## VHf2CN2 in No. 156, substitutional Zr impurity at the Hf site (next to 6 N), sublattice concentration 1/8
SevenNet-0 (machine-learned potential) results
ΔE_sub: 0.3 eV

## BiCa2AsO6 in No. 36, substitutional Zr impurity at the Bi site, sublattice concentration 1/4
DFT-PBEsol results
ΔE_sub: -4.4 eV

## Cs4HClBr2 in P2/m, S substituting for Cl, 1 in 4
DFT-PBEsol results
ΔE_sub: 3.3 eV

## L12 Ru3Nb, substitutional Al impurity at the Ru site, sublattice concentration 1/24
DFT-PBEsol results
remark: doubtful
ΔE_sub: -1.0 eV

## Ga3Sc10As3 in No. 189, substitutional Si impurity at the Ga site, sublattice concentration 1/6
DFT-r2SCAN results
ΔE_sub: -0.5 eV

## Sn2Zr2S3Se5 in No. 156, substitutional As impurity at the Se site (site 2 of 5), sublattice concentration 1/20
rVV10 results
ΔE_sub: 1.9 eV

## AgNCO in No. 148, substitutional B impurity at the N site, sublattice concentration 1/12
SCAN+rVV10 results
remark: doubtful: it includes the strain energy of another functional's geometry
ΔE_sub: -0.3 eV

## ZnPt4La in No. 65, substitutional Cu impurity at the Zn site, sublattice concentration 1/6
vdW-DF3-opt2 results
remark: doubtful: it includes the strain energy of another functional's geometry
ΔE_sub: 0.7 eV

## Sn2Pt9Sc in No. 123, substitutional Bi impurity at the Sn site, sublattice concentration 1/4
DFT-HSE06 results
remark: doubtful: it includes the strain energy of another functional's geometry
ΔE_sub: 1.5 eV

## KBrF4 in No. 140, substitutional Cs impurity at the K site, sublattice concentration 1/4
DFT-PBEsol results
ΔE_sub: 0.1 eV

## PtPb2 in I4/mcm, Ag substituting for Pb, 1 in 16
WC results
remark: doubtful: it includes the strain energy of another functional's geometry
ΔE_sub: 0.4 eV

## Al5InN4P2 in No. 8, substitutional Fe impurity at the Al site (site 3 of 5), sublattice concentration 1/15
DFT-PBEsol results
ΔE_sub: 2.2 eV